Pb5GeO8 (space group P-1), +2% biaxial strain in the (001) plane, other dimensions held; rev-vdW-DF2; average electron effective mass: 1.61 m_e
monoclinic Na4MgSi2Se6 (space group #5); MS1; average electron effective mass: 0.77 m_e